{"compound": "Zr2NiSi2", "space_group": "No. 127", "method": "mBEEF", "near-Fermi-level density of states (DOS, window half-width ≈ 0.2 eV) [states/eV per atom]": 0.435}